{"compound": "ZnInPS", "space_group": "R3m", "method": "N12", "average volume per atom [Å^3/atom]": 22}